First-principles data

Calculations on Hf3Rh2NiGa3 (space group No. 189) with SOGGA yield a density of states within about 0.2 eV of the Fermi level of 0.518 states/eV per atom. Calculations on a (100) film of Sc2PdSi2 (about 13 Å thick (on the ordered crystal's own axes), with Lu for the outermost Sc) with HISS yield a density of states within about 0.2 eV of the Fermi level of 0.436 states/eV per atom. With DFT (LDA), we obtain for a two-dimensional structure of IrCo3Te8 (space group No. 12) (layer count 2) a density of states within about 0.2 eV of the Fermi level of 0.554 states/eV per atom. With DFT-HSE06, we obtain for Cs2BiF6 (space group No. 164) (remark: doubtful: the average over energy may be far from the value at the Fermi level itself, and can even change the other way) a density of states within about 0.2 eV of the Fermi level of 0.543 states/eV per atom. Calculations on a (100)-oriented TiNi4Cu3 surface (space group No. 139) (thickness t = 3.6 Å) with DFT-r2SCAN yield a density of states within about 0.2 eV of the Fermi level of 0.660 states/eV per atom. With sX-LDA, we obtain for Mg2PdSn2 (space group No. 141) a density of states within about 0.2 eV of the Fermi level of 0.251 states/eV per atom. With r2SCAN+rVV10, we obtain for a (110)-oriented NbAlC surface (space group No. 129) (thickness t = 11.1 Å) a density of states within about 0.2 eV of the Fermi level of 0.437 states/eV per atom. With TASK, we obtain for Hf3ZrCN2 (space group R3m) a density of states within about 0.2 eV of the Fermi level of 0.478 states/eV per atom. Calculations on a (101)-oriented RhAl8 surface (space group No. 139) (thickness t = 10.7 Å) with r2SCAN+SOC yield a density of states within about 0.2 eV of the Fermi level of 0.387 states/eV per atom. With r2SCAN+D3(BJ), we obtain for Cu6InSn (space group No. 187) a density of states within about 0.2 eV of the Fermi level of 0.294 states/eV per atom. Calculations on a (001)-oriented Ca6Zn5Sn surface (space group No. 71) (thickness t = 7.7 Å) with DFT (LDA) yield a density of states within about 0.2 eV of the Fermi level of 0.729 states/eV per atom. With DFT-r2SCAN, we obtain for a (100)-oriented YCu2Ga2 surface (space group No. 129) (thickness t = 8.1 Å) (remark: doubtful) a density of states within about 0.2 eV of the Fermi level of 0.449 states/eV per atom. Calculations on a (100)-oriented FeCo3Pd3 surface (space group No. 44) (thickness t = 5.3 Å) with DFT-PBEsol yield a density of states within about 0.2 eV of the Fermi level of 1.111 states/eV per atom, a spin polarisation near the Fermi level of -75.45 % and a largest spin moment on one atom of 3.047 μB. With vdW-DF3-opt2, we obtain for Sc2InS (space group R3m) a density of states within about 0.2 eV of the Fermi level of 0.568 states/eV per atom and a mean Fermi velocity of 3.460 10⁵ m/s. With DFT-r2SCAN, we obtain for the (100) surface of CaAg3In (space group I4mm) (4.1 Å film) (remark: doubtful) a density of states within about 0.2 eV of the Fermi level of 0.425 states/eV per atom. With DFT-HSE06, we obtain for the (110) surface of CoAgCu (space group C2/m) (10.1 Å film) a density of states within about 0.2 eV of the Fermi level of 0.240 states/eV per atom and a spin polarisation near the Fermi level of -11.13 %. With DFT-PBEsol, we obtain for a (001)-oriented MoNiB2 surface (space group No. 62) (thickness t = 13.4 Å) a density of states within about 0.2 eV of the Fermi level of 0.323 states/eV per atom. Calculations on a (110) film of NbWMo (about 8 Å thick ({10-10} on the underlying hexagonal axes), with Co for the outermost W) with DFT-PBEsol yield a density of states within about 0.2 eV of the Fermi level of 1.014 states/eV per atom. With N12, we obtain for a two-dimensional structure of 1T-tantalum ditelluride (space group No. 164) (layer count 4) a density of states within about 0.2 eV of the Fermi level of 0.626 states/eV per atom. With SOGGA, we obtain for a (10-10)-oriented LaScNi2Ga2 surface (space group No. 164) (thickness t = 14.7 Å) (remark: doubtful: the cells may differ in a second way, such as a distortion that only some of them made, so their differences needn't come from the stated change) a density of states within about 0.2 eV of the Fermi level of 0.752 states/eV per atom. Calculations on a (001)-oriented TiW2 surface (space group No. 139) (thickness t = 4.7 Å) with r2SCAN+SOC yield a density of states within about 0.2 eV of the Fermi level of 1.022 states/eV per atom. With HSE03, we obtain for a (110)-oriented Zr3ZnO surface (space group No. 63) (thickness t = 9.7 Å) a density of states within about 0.2 eV of the Fermi level of 0.723 states/eV per atom. With DFT (LDA), we obtain for a (001) slab of K2NiF4-type potassium tetrafluorocobaltate(II) (thickness t = 6.5 Å) a density of states within about 0.2 eV of the Fermi level of 0.651 states/eV per atom, a spin polarisation near the Fermi level of -98.10 % and a largest spin moment on one atom of 2.622 μB. Calculations on the (11-20) surface of Ca5Mg (space group P-6m2) (5.7 Å film) with DFT-r2SCAN yield a density of states within about 0.2 eV of the Fermi level of 1.339 states/eV per atom.